According to r2SCAN, trigonal BaIrO₆Pt (P312, trigonal) (+1% biaxial strain in the (0001) plane, other dimensions held) has a computed band gap E_g of 0.16 eV.